Task: estimate the ωB97M-V//ωB97X-D3(BJ) result for the gas-phase dissociation FeCpH(CO)2⁻ → FeH(CO)2 + Cp⁻ (remark: not checked against measurements; the double hybrid and the other functionals disagree; a ground state's spin is unsure).
Answer: energy change on dissociation at 0 K 2.30 eV

Task: estimate the DFT-r2SCAN result for the Σ3 (111)[1-10] symmetric tilt grain boundary in diamond-cubic Ge.
Answer: shortest Ge–Ge interatomic distance 2.45 Å

Task: estimate the scalar-relativistic r2SCAN result for a neutral Al atom interacting with a neutral I atom in vacuum (lowest electronic state found, classical scattering by the repulsive part of the potential, by centre-of-mass energy) (remark: not checked against measurements).
Answer: momentum-transport cross section for collisions at 100 eV 4.20 Å², momentum-transport cross section for collisions at 300 eV 2.42 Å², momentum-transport cross section for collisions at 1000 eV 1.23 Å² and momentum-transport cross section for collisions at 3000 eV 0.577 Å²

Q: What does HISS give for S at the O position (SO) in bixbyite In₂O₃ (No. 206) (net spin 0 μB at charge +4 and 1 μB at charge +3, in a metastable form at charge +4) (remark: the same atoms are lower as another defect; one charge is never the lowest (negative U))?
A: The mass-weighted structural difference ΔQ = (Σ m_i ΔR_i²)^½ between charge states +4 and +3 is 7.79 amu^½ Å and the max. atomic displacement, +4/+3 is 0.88 Å.